According to VASP (HSE06 single points, Freysoldt), an uncomplexed tin point defect in the polar HfO$_2$ polymorph with μ(O) at −2 eV relative to its reference has a thermodynamic trap depth for the first electron of 1.18 eV, an optical trap depth E$_{opt}$ for the first electron of 2.43 eV, an effective Hubbard U of the defect of -0.345 eV and an E$_b$ of 0.000 eV.